Computed values

1. transition state of the gas-phase reaction CoCp2 + Si(NH2)4 → Co(NH2)Cp + Si(NH2)3(cyclo[CHCHCHCHCH]), quartet path; second reactant: a molecular model of an amino group; surface modeled: silicon nitride: ωB97X-D3(BJ) (remark: another of the model's groups binds in the highest saddle, which may lie too low) Co-C distance (breaking bond) 2.82 Å, Co-C Mayer bond order (breaking bond) 0.12, Si-N distance (breaking bond) 1.81 Å, Si-N Mayer bond order (breaking bond) 0.91, Co-N distance (forming bond) 2.09 Å, Co-N Mayer bond order (forming bond) 0.47
2. gas-phase protolysis Co(EtCp)2 + CH3OH → Co(CH3O)(EtCp) + EtCpH, EtCpH: 1-ethylcyclopentadiene: ωB97X-D3(BJ) Co-C distance (reacting bond in the first reactant) 2.08 Å, Co-C Mayer bond order (reacting bond in the first reactant) 2.16, Hirshfeld charge on the Co in the first reactant 0.11 e, H-O distance (reacting bond in the second reactant) 0.96 Å, H-O Mayer bond order (reacting bond in the second reactant) 0.98